DFT results

Crystal  Space group  Functional  Result
CuTe2I  P21/c  r2SCAN+rVV10  largest principal effective mass of holes 4.63 m_0; energy separation to the next band at the valence band maximum 0.05 eV; minimum energy separation to the next conduction band for states near the CBM 0.03 eV; smallest energy separation to the next band among states near the valence band maximum 0.00 eV; larger of the average electron and hole effective masses 2.90 m_0
Sr₂LiSbO  P4/mmm  r2SCAN  largest principal effective mass of holes 0.63 m_0; energy separation to the next band at the valence band maximum 0.83 eV; minimum energy separation to the next conduction band for states near the CBM 1.41 eV; smallest energy separation to the next band among states near the valence band maximum 0.75 eV; energy separation between the CBM and the opposite-spin conduction band edge 0.00 eV; energy separation between the VBM and the opposite-spin valence band edge 0.00 eV
zirconium triselenide  P2₁/m  r2SCAN+rVV10  largest principal effective mass of holes 2.77 m_0; energy separation to the next band at the valence band maximum 0.30 eV; minimum energy separation to the next conduction band for states near the CBM 0.18 eV; smallest energy separation to the next band among states near the valence band maximum 0.02 eV; mean in-plane effective mass of electrons m_e* 0.28 m_0
thallium metavanadate  Pbcm  r2SCAN+rVV10  largest principal effective mass of holes 11.3 m_0; energy separation to the next band at the valence band maximum 0.36 eV; minimum energy separation to the next conduction band for states near the CBM 0.00 eV; smallest energy separation to the next band among states near the valence band maximum 0.00 eV; energy separation between the CBM and the opposite-spin conduction band edge 0.00 eV; energy separation between the VBM and the opposite-spin valence band edge 0.00 eV